gaseous SiMe3(OEt), name: ethoxytrimethylsilane; ωB97M-V without VV10//ωB97X-D3(BJ) (remark: not checked against measurements); mean static electronic polarizability: 13.9 Å³
gaseous SnH2(iPr), name: dihydrido(isopropyl)tin; ωB97M-V without VV10//ωB97X-D3(BJ) (remark: not checked against measurements); mean static electronic polarizability: 12.8 Å³
gaseous Cr(OH)2, name: dihydroxochromium; ωB97M-V without VV10//ωB97X-D3(BJ) (remark: not checked against measurements); mean static electronic polarizability: 6.41 Å³
gaseous BeCl, name: beryllium monochloride; ωB97M-V without VV10//ωB97X-D3(BJ) (remark: not checked against measurements); mean static electronic polarizability: 6.12 Å³
gaseous Ti(CF3)Cl3, name: trichloro(trifluoromethyl)titanium; ωB97M-V without VV10//ωB97X-D3(BJ) (remark: not checked against measurements); mean static electronic polarizability: 14.2 Å³
gaseous GeCl(NH2), name: amidochlorogermanium; ωB97M-V without VV10//ωB97X-D3(BJ) (remark: not checked against measurements); mean static electronic polarizability: 8.42 Å³
gaseous WCl2, name: tungsten dichloride; ωB97M-V without VV10//ωB97X-D3(BJ) (remark: not checked against measurements; a ground state's spin is unsure); mean static electronic polarizability: 10.9 Å³
gaseous GaF3(C2H4), name: (ethylene)trifluorogallium; ωB97M-V without VV10//ωB97X-D3(BJ) (remark: not checked against measurements); mean static electronic polarizability: 7.54 Å³
gaseous Zn(OH)(iPr-amd), name: (N,N'-diisopropylacetamidinato)(hydroxo)zinc; ωB97M-V without VV10//ωB97X-D3(BJ) (remark: not checked against measurements); mean static electronic polarizability: 21.5 Å³
gaseous LaCl2Br, name: bromodichlorolanthanum; ωB97M-V without VV10//ωB97X-D3(BJ) (remark: not checked against measurements); mean static electronic polarizability: 14.1 Å³
gaseous MoMe6, name: hexamethylmolybdenum; ωB97M-V without VV10//ωB97X-D3(BJ) (remark: not checked against measurements); mean static electronic polarizability: 20.4 Å³
gaseous SF5Br, name: bromopentafluorosulfur; ωB97M-V without VV10//ωB97X-D3(BJ) (remark: not checked against measurements); mean static electronic polarizability: 7.67 Å³
gaseous ZnCl(OEt), name: chloro(ethoxo)zinc; ωB97M-V without VV10//ωB97X-D3(BJ) (remark: not checked against measurements); mean static electronic polarizability: 9.86 Å³
gaseous Sc(OMe)3, name: trimethoxoscandium; ωB97M-V without VV10//ωB97X-D3(BJ) (remark: not checked against measurements); mean static electronic polarizability: 13.2 Å³
gaseous GeMeBr3, name: tribromo(methyl)germane; ωB97M-V without VV10//ωB97X-D3(BJ) (remark: not checked against measurements); mean static electronic polarizability: 16.1 Å³
gaseous PHEt, name: ethylhydridophosphorus; ωB97M-V without VV10//ωB97X-D3(BJ) (remark: not checked against measurements); mean static electronic polarizability: 8.12 Å³
gaseous GeCl2Br, name: bromodichlorogermyl radical; ωB97M-V without VV10//ωB97X-D3(BJ) (remark: not checked against measurements); mean static electronic polarizability: 12.5 Å³
gaseous B(CH2SiMe3)Cl2, name: dichloro(trimethylsilylmethyl)borane; ωB97M-V without VV10//ωB97X-D3(BJ) (remark: not checked against measurements); mean static electronic polarizability: 17.3 Å³
gaseous Mo(CO)2(PMe3), name: dicarbonyl(trimethylphosphine)molybdenum; ωB97M-V without VV10//ωB97X-D3(BJ) (remark: not checked against measurements); mean static electronic polarizability: 20.4 Å³
gaseous CClBrI, name: bromochloroiodomethyl radical; ωB97M-V without VV10//ωB97X-D3(BJ) (remark: not checked against measurements); mean static electronic polarizability: 12.5 Å³
gaseous PCl2(SMe), name: dichloro(methanethiolato)phosphine; ωB97M-V without VV10//ωB97X-D3(BJ) (remark: not checked against measurements); mean static electronic polarizability: 13.1 Å³
gaseous Sb(OEt)3, name: triethoxoantimony; ωB97M-V without VV10//ωB97X-D3(BJ) (remark: not checked against measurements); mean static electronic polarizability: 18.9 Å³
gaseous Ru(OAc)3, name: tris(acetato)ruthenium; ωB97M-V without VV10//ωB97X-D3(BJ) (remark: not checked against measurements); mean static electronic polarizability: 18.9 Å³
gaseous SiCp, name: (cyclopentadienyl)silicon; ωB97M-V without VV10//ωB97X-D3(BJ) (remark: not checked against measurements); mean static electronic polarizability: 13.8 Å³
gaseous CoOF2, name: difluorooxocobalt; ωB97M-V without VV10//ωB97X-D3(BJ) (remark: not checked against measurements); mean static electronic polarizability: 4.86 Å³
gaseous IrMeCl, name: chloro(methyl)iridium; ωB97M-V without VV10//ωB97X-D3(BJ) (remark: not checked against measurements; a ground state's spin is unsure); mean static electronic polarizability: 10.5 Å³
gaseous ZnMe2(NHMe2), name: (dimethylamine)dimethylzinc; ωB97M-V without VV10//ωB97X-D3(BJ) (remark: not checked against measurements); mean static electronic polarizability: 13.4 Å³
gaseous GaH2(NHMe), name: dihydrido(methylamido)gallium; ωB97M-V without VV10//ωB97X-D3(BJ) (remark: not checked against measurements); mean static electronic polarizability: 8.01 Å³
gaseous BMe2(OCH2CF3), name: dimethyl(2,2,2-trifluoroethoxy)borane; ωB97M-V without VV10//ωB97X-D3(BJ) (remark: not checked against measurements); mean static electronic polarizability: 10.6 Å³
gaseous CrH2, name: chromium dihydride; ωB97M-V without VV10//ωB97X-D3(BJ) (remark: not checked against measurements); mean static electronic polarizability: 6.67 Å³
gaseous Sb(OH), name: hydroxoantimony; ωB97M-V without VV10//ωB97X-D3(BJ) (remark: not checked against measurements); mean static electronic polarizability: 7.19 Å³
gaseous AlH(iBu), name: hydrido(isobutyl)aluminium; ωB97M-V without VV10//ωB97X-D3(BJ) (remark: not checked against measurements); mean static electronic polarizability: 13.7 Å³